α-cristobalite SiO2(101) with 4.9 single silanols per nm², reaction O-SiH2(NEt2)* + H2 → O-SiH3* + HNEt2 (co-reactant's ligand exchange; following O-H* + SiH2(NEt2)2 → O-SiH2(NEt2)* + HNEt2; the grafted Si is bonded to one O of the surface), 1.63 nm² cell by RPBE//r2SCAN+rVV10 (remark: not checked against measurements) -> adsorption energy before reaction (negative if bound) 0.11 eV, reaction energy (from the separated reactants to the separated products) 0.16 eV, reaction energy (from the separated reactants to the adsorbed products, before desorption) 0.55 eV, desorption energy of the gaseous product -0.39 eV
mono-F-terminated Si(111), one F per top-layer Si, etch step ClF(g) → Cl (on the site's own Si) + F (on the site's own Si), with the surface's Si-Si (the named bond) and Si-F parted, and Si-F formed (the first reaction of ClF near the Si-Si back bond of (*Si)3SiF), 1.15 nm² slab cell by rev-vdW-DF2//r2SCAN+rVV10 (remark: not checked against measurements) -> adsorption energy before reaction (negative if bound) -0.11 eV, reaction energy (from the separated reactants to the product) -3.62 eV